DFT results

compound, space group, system, theory, isotropic ¹⁷O HFCC [MHz], anisotropic part b of the ¹⁷O hyperfine interaction (A∥ = a_iso + 2b) [MHz], quadrupolar coupling constant χ of oxygen-17 [MHz], quadrupole asymmetry parameter, site spin magnetisation (Voronoi-cell integration) [electrons], integrated s spin density inside the atomic PAW sphere [electrons]
monoclinic HfO₂, #14, "La_{Hf}-W_{Hf}, charge +2, spin 1/2, about C1 symmetry, nucleus: O with 1 O at 2.09 Å and 4 Hf at 2.19 to 2.56 Å, with the most spin", HSE06, -73.1, -82.0, -7.63, 0.06, 0.503, 0.012